ωB97M-V//ωB97X-D3(BJ) gives gaseous SnCl3(NEtMe) (name: trichloro(ethylmethylamido)tin) (remark: not checked against measurements; the ion is at best metastable) an ionization energy (adiabatic) of 8.19 eV.

ωB97M-V//ωB97X-D3(BJ) gives gaseous ReOF2 (name: difluorooxorhenium) (remark: not checked against measurements; a ground state's spin is unsure) an ionization energy (adiabatic) of 9.71 eV, an adiabatic EA of 1.67 eV and a vertical detachment energy of the anion of 2.57 eV.

ωB97M-V//ωB97X-D3(BJ) gives gaseous Mo(NMe2)3 (name: tris(dimethylamido)molybdenum) (remark: not checked against measurements; a ground state's spin is unsure) an ionization energy (adiabatic) of 5.76 eV.

B2GP-PLYP-D3(BJ)//ωB97X-D3(BJ) predicts that gaseous RuO (name: ruthenium monoxide) (remark: not checked against measurements; a ground state's spin is unsure) has an ionization energy (adiabatic) of 8.44 eV.

CCSD(T)//ωB97X-D3(BJ) predicts that gaseous TiCl3(OSiH3) (name: trichloro(siloxo)titanium) (remark: not checked against measurements; the ion is at best metastable) has an ionization energy (adiabatic) of 10.91 eV.

r²SCAN-D4//ωB97X-D3(BJ) predicts that gaseous Rh(CO)(NO) (name: carbonyl(nitrosyl)rhodium) (remark: not checked against measurements; the double hybrid and the other functionals disagree) has an ionization energy (adiabatic) of 8.51 eV and an adiabatic EA of 1.29 eV.

r²SCAN-D4//ωB97X-D3(BJ) predicts that gaseous AsHMe (name: hydrido(methyl)arsenic) has an ionization energy (adiabatic) of 8.68 eV.

ωB97M-V//ωB97X-D3(BJ) gives gaseous FeCl3 (name: iron trichloride) (remark: not checked against measurements; a ground state's spin is unsure; spin-contaminated) an ionization energy (adiabatic) of 11.18 eV.

r²SCAN-D4//ωB97X-D3(BJ) predicts that gaseous RuCl2(CO)2 (name: dicarbonyldichlororuthenium) (remark: not checked against measurements; a ground state's spin is unsure) has an ionization energy (adiabatic) of 9.31 eV.

r²SCAN-D4//ωB97X-D3(BJ) predicts that gaseous Ta(OEt) (name: ethoxotantalum) (remark: not checked against measurements; a ground state's spin is unsure) has an ionization energy (adiabatic) of 6.12 eV.

B2GP-PLYP-D3(BJ)//ωB97X-D3(BJ) predicts that gaseous SnF4(NCMe) (name: (acetonitrile)tetrafluorotin) (remark: not checked against measurements) has an AIE (cation rearranges) of 11.10 eV, a vertical EA of 0.11 eV, an electron affinity (adiabatic, anion in loosely held pieces) of 2.23 eV and a VDE of the anionic complex of weakly interacting fragments of 4.57 eV.

B2GP-PLYP-D3(BJ)//ωB97X-D3(BJ) gives gaseous SiH3OO (name: silylperoxyl radical) (remark: the ion is at best metastable) an ionization energy (adiabatic) of 9.37 eV.

B2GP-PLYP-D3(BJ)//ωB97X-D3(BJ) gives gaseous MoFCl5 (name: pentachlorofluoromolybdenum) (remark: not checked against measurements) an ionization energy (adiabatic) of 10.12 eV, a vertical EA of 4.21 eV, an adiabatic EA of 4.49 eV and a vertical detachment energy of the anion of 4.50 eV.

r²SCAN-D4//ωB97X-D3(BJ) gives gaseous Fe(CO)3(OH2) (name: aquatricarbonyliron) (remark: not checked against measurements; a ground state's spin is unsure) an ionization energy (adiabatic) of 7.23 eV.

r²SCAN-D4//ωB97X-D3(BJ) gives gaseous SiBr3 (name: tribromosilyl radical) an ionization energy (adiabatic) of 7.71 eV.

ωB97M-V//ωB97X-D3(BJ) gives gaseous CHF2CF2CHF2 (name: 1,1,2,2,3,3-hexafluoropropane) an ionization energy (adiabatic) of 11.44 eV.

B2GP-PLYP-D3(BJ)//ωB97X-D3(BJ) gives gaseous RuO2(OH) (name: hydroxodioxoruthenium) (remark: not checked against measurements) an ionization energy (adiabatic) of 9.62 eV, a vertical EA of 2.18 eV and an adiabatic EA of 2.66 eV.

r²SCAN-D4//ωB97X-D3(BJ) gives gaseous RuF(CO) (name: carbonylfluororuthenium) (remark: not checked against measurements; a ground state's spin is unsure) an ionization energy (adiabatic) of 8.79 eV.

r²SCAN-D4//ωB97X-D3(BJ) predicts that gaseous RuCp (name: (cyclopentadienyl)ruthenium) (remark: not checked against measurements) has an ionization energy (adiabatic) of 5.74 eV and a vertical EA of 0.61 eV.

r²SCAN-D4//ωB97X-D3(BJ) predicts that gaseous PHBr2 (name: dibromophosphine) (remark: not checked against measurements) has an ionization energy (adiabatic) of 9.14 eV, a vertical EA of 0.22 eV, an adiabatic EA of 1.82 eV and a vertical detachment energy of the anion of 3.64 eV.

r²SCAN-D4//ωB97X-D3(BJ) gives gaseous AlMe2(iPr) (name: isopropyldimethylaluminium) an ionization energy (adiabatic) of 7.63 eV.

B2GP-PLYP-D3(BJ)//ωB97X-D3(BJ) gives gaseous InCl(OEt) (name: chloro(ethoxo)indium) (remark: not checked against measurements; the ion is at best metastable) an ionization energy (adiabatic) of 7.55 eV.

PBE0-D3(BJ)//ωB97X-D3(BJ) gives gaseous Ru(CO)(NH3) (name: ammine(carbonyl)ruthenium) (remark: not checked against measurements; a ground state's spin is unsure) an ionization energy (adiabatic) of 6.60 eV.

B2GP-PLYP-D3(BJ)//ωB97X-D3(BJ) gives gaseous BHF (name: fluorohydridoboron) an ionization energy (adiabatic) of 7.93 eV.